[MoO₃(C₂H₃O₂)]- in aqueous media (tetrahedral, singlet, ligand bound by 1 carboxyl O; ligand, in any protonation state: acetate) was studied in B3LYP-D4/C-PCM with no outer waters, where its Mo–O(carboxyl) distance equals 1.977 angstrom and its molybdenum–oxo bond distance equals 1.729 angstrom.
Within B3LYP-D4/C-PCM with no outer waters, aqueous [MoO3(C2H3O2)2(H2O)]²⁻ (distorted octahedral, singlet, ligand bound by 2 carboxyl O; ligand, in any protonation state: acetate) is found to have a Mo–O(carboxyl) distance of 2.247 angstrom, a molybdenum–oxo bond distance of 1.743 angstrom and a Mo–OH₂ distance of 2.309 angstrom.